r2SCAN+rVV10 gives orthorhombic SrCeCuTe3 (Cmcm) a mean Sr Bader volume of 20.8 Å³, a mean Ce Bader volume of 21.9 Å³, a mean Cu Bader volume of 16.8 Å³ and a mean Te Bader volume of 42.4 Å³.
r²SCAN gives tetragonal Y5Ru2Rh (I4/mcm) a 400–700 nm absorption cross section per volume of a sphere in water in the small-particle limit of 13 μm²/μm³ and a 700–1350 nm absorption cross section per volume of a sphere in water in the small-particle limit of 4.8 μm²/μm³.
r2SCAN shifted to the HSE06 gap predicts that RbZnPO4 (P21) has a refractive index in the long-wavelength limit of 1.58, a clamped-ion dielectric permittivity ε(∞) of 2.50, a refractive index at 589 nm of 1.59, a static electronic birefringence of 0.005, a Δn at 589 nm of 0.006 and a reciprocal dispersive power of 71.
r2SCAN+rVV10 gives monoclinic Ta2WTe6 (C2/m) a 400–700 nm absorption cross section per volume of a sphere in water in the small-particle limit of 9.2 μm²/μm³ and a 700–1350 nm absorption cross section per volume of a sphere in water in the small-particle limit of 5.2 μm²/μm³.
r2SCAN+rVV10 gives C12H14Cl2O4 (C2/c) an electron band mass of 11.00 m₀.
r2SCAN+rVV10 gives triclinic C15H11Cl2NO2 (P-1) an electron mass 26° off the a-axis of 2.2 m₀, an electron effective mass along [1−10] of 4.4 m₀ and an effective electron mass along c* of 44 m₀.
r²SCAN gives SrZrPt (P4/nmm) a plasma energy of 3.60 eV, a Fermi velocity vF (rms) of 4.22 ×10⁵ m/s, a λ × ρ0 of 16.9 ×10⁻¹⁶ Ω m², a lowest plasma frequency ωp of 1.38 eV, a maximum plasma frequency of 4.30 eV and a best-axis ρλ of 11.8 ×10⁻¹⁶ Ω m².
r²SCAN gives YAg2 (Imma) a 4d-projected local density of states at the Fermi level per eV per yttrium atom of 1.21 and a 4d-projected local density of states at the Fermi level per eV per silver atom of 0.043.
r²SCAN gives rhombohedral NiCr3S6 (R-3) a d ln M/d ln V of 0.68 and a bulk modulus of 68.0 GPa.
r²SCAN predicts that BaRuF6 (R-3m) has a basal-plane hole effective mass of 42 m₀ and an effective hole mass along the crystallographic c axis of 31 m₀.
r²SCAN predicts that monoclinic Rb2IF7 (C2/c) has a magnitude of the I quadrupole coupling constant of 123 MHz and a maximum iodine nuclear quadrupole resonance (NQR) frequency of 34.6 MHz.
r²SCAN gives trigonal Ti3GeCN (P-3m1) a real part of the relative permittivity at 633 nm of -3.8 and an absorptive part ε2 of the complex permittivity for 633 nm light of 19.
r²SCAN predicts that orthorhombic MgPdPt2O6 (Cmmm) has a valence-band separation Ev1 − Ev2 of 0.88 eV.
r²SCAN predicts that Hf2GeN (P63/mmc) has a free-carrier plasma energy without interband screening of 6.12 eV, a lowest principal unscreened plasma frequency of 4.11 eV, a plasmonic figure of merit −ε′/ε″ at 633 nm of 0.18, a fraction of incident sunlight absorbed by an opaque specimen of 37 %, a luminous transmittance T_lum for a 10 nm thin film of 25 % and a mean imaginary dielectric constant ε₂ due to interband transitions at wavelengths of 800 to 2500 nm of 31.
r2SCAN+rVV10 predicts that tetragonal V4S9Br4 (P4/nmm) has a mean V Bader volume of 9.2 Å³, a mean S Bader volume of 24.9 Å³ and a mean Br Bader volume of 33.3 Å³.
r2SCAN+rVV10 gives orthorhombic YPoBr (Pmmn) an average volume per atom of 36.1 Å3/atom.
HSE06 predicts that tetragonal LiBBr4 (P-42c) has a theoretical VBM–CBM gap of 5.86 eV.
r²SCAN predicts that orthorhombic NbCo2B4 (Immm) has a 400–700 nm absorption cross section per volume of a sphere in water in the small-particle limit of 13 μm²/μm³ and a 700–1350 nm absorption cross section per volume of a sphere in water in the small-particle limit of 4.5 μm²/μm³.
r²SCAN predicts that orthorhombic Cu4AgZn2 (Immm) has a formation energy from the elements of 0.00 eV/atom.
r2SCAN+U predicts that triclinic SrCaCr(PO4)2 (P-1) has a Weiss constant θ of -488 K.
r²SCAN predicts that Sr5Rh2Zn5 (C2/m) has a 46 component of the elastic stiffness tensor in Voigt notation of 3.4 GPa.
r²SCAN predicts that cubic Er6Zn23Ge (Fm-3m) has a germanium 4p occupation number per atom of 3.2 and a barycentre of the filled part of the Ge 4p band referenced to the Fermi energy of -1.92 eV.
r²SCAN gives monoclinic Cu3Nb(PO4)4 (Pm) a formation energy from the elements of -1.94 eV/atom.
r2SCAN+rVV10 predicts that C10H15AuClOP (P-1) has a phosphorus 3p occupation number per atom of 2.3, a phosphorus 3p band centre (filled states only, valence band top at zero) of -4.61 eV, an oxygen 2p occupation number per atom of 4.9, an oxygen 2p band centre (filled states only, valence band top at zero) of -4.62 eV, a chlorine 3p occupation number per atom of 5.6 and a chlorine 3p band centre (filled states only, valence band top at zero) of -2.04 eV.